Simulation summary

B3LYP-D4/C-PCM with 12 explicit outer waters run on [Si(C2O4)2(H2O)2](aq), octahedral, singlet, ligand bound by 4 carboxyl O; ligand, in any protonation state: oxalate finished: mean bond length from Si to the ligand's carboxyl O = 1.784 Å, mean bond length from Si to water = 1.784 Å, number of hydrogen bonds donated to the outer waters = 4, number of hydrogen bonds accepted from the outer waters = 5